Simulation summary

- C₄H₁₀I₃NOPb in P2₁2₁2₁: r2SCAN+rVV10 ΔE_f -0.36 eV/atom
- As1 Cd2 Cl1 in Pmma: r2SCAN+rVV10 electron effective mass m* 0.17 m_e
- La3YBi4 in Cmmm: r2SCAN+rVV10 dip position in the reflection spectrum 670 nm, reflectance at the dip 38 %
- Fe1 Ir6 V1 in P4/mmm: r2SCAN+SOC m_orb(Fe) for M ∥ c 0.080 Bohr magnetons, m_orb(Fe) for M ∥ a 0.078 Bohr magnetons
- In1 N1 Ti3 in Cmcm: r2SCAN meta-GGA C44 85.1 GPa, C55 95.7 GPa, C66 88.5 GPa
- Ce2 O2 Po1 in I4/mmm: r2SCAN meta-GGA electron effective mass for density of states calculations 0.99 m_e, N_C (300 K) 2.5e+19 per cm³, separation between the lowest conduction band and the next one of the same spin 0.14 eV, energy distance to the bottom of the conduction band of opposite spin 0.61 eV, hole effective mass 3.8 m_e, hole density-of-states effective mass 2.9 m_e
- Rb1 Sn1 in I4₁/acd: r2SCAN+SOC hole-band spin splitting 0.00 meV, linear-in-k valence-band spin-splitting parameter 0.00 eV Å, conduction-band spin splitting Δ_c 0.00 meV, coefficient α of the linear-in-k spin splitting in the conduction band 0.00 eV Å
- La3 P2 Sb1 in Immm, 121Sb Mössbauer resonance: r2SCAN+rVV10 Sb isomer shift relative to InSb 0.91 mm/s, signed quadrupole coupling constant (QCC) of Sb 0.95 mm/s, EFG V_zz (Sb) -2.16 ×10²¹ V/m², Sb quadrupolar asymmetry parameter η_Q 0.66